KAsTe2 (R3m)
functional: TPSS
mean electron effective mass: 0.12 m_e

BaSnPbO3 (Cc)
functional: AM05
mean electron effective mass: 0.72 m_e

Cs3NaAuI2Cl (Pm)
functional: r²SCAN
remark: doubtful
mean electron effective mass: 0.69 m_e

ZrAuGa (F-43m)
functional: PBEsol
mean electron effective mass: 0.37 m_e